DFT results

We ran r²SCAN+U on orthorhombic V$_{2}$CsF$_{6}$ in Imma and found that its formation enthalpy is -3.19 eV per atom.
When orthorhombic AlY$_{3}$Sb$_{4}$ in Amm2 is calculated with r²SCAN+rVV10, the formation enthalpy is -0.94 eV per atom.
We ran r²SCAN+rVV10 on CrS2 in P-3m1 and found that its formation enthalpy is -0.76 eV per atom.
When triclinic HfCO$_{4}$ in P1 is calculated with r²SCAN+rVV10, the formation enthalpy is -2.58 eV per atom.
When monoclinic ordered ZnZr$_{0.5}$Ti$_{0.5}$Te$_{3}$ in Pm is calculated with r²SCAN+rVV10, the formation enthalpy is -0.75 eV per atom.
When tetragonal NbO in P4/m is calculated with DFT-r2SCAN, the formation enthalpy is -1.95 eV per atom. Experimentally, NbO (Pm-3m) has a formation enthalpy of -97.2 kcal/mol (298 K).
We ran r²SCAN+rVV10 on monoclinic Si$_{2}$Sb$_{2}$Te in P2$_{1}$/m and found that its formation enthalpy is 0.02 eV per atom.
We ran DFT-r2SCAN on trigonal Ga$_{2}$InGe$_{3}$ in P$\bar{3}$m1 and found that its formation enthalpy is 0.03 eV per atom.
We ran DFT-r2SCAN on hexagonal Ge$_{2}$WN$_{4}$ in P6$_{3}$/mmc (no spin) and found that its formation enthalpy is -0.35 eV per atom.
We ran r²SCAN+U+rVV10 on TiTaF7 in I4/mmm and found that its formation enthalpy is -3.48 eV per atom.
We ran r²SCAN+rVV10 on orthorhombic Mn$_{11}$As$_{4}$Te$_{5}$ in Cmme and found that its formation enthalpy is -0.48 eV per atom.
When Co2PdBi2 in I4/mmm is calculated with DFT-r2SCAN, the formation enthalpy is 0.27 eV per atom.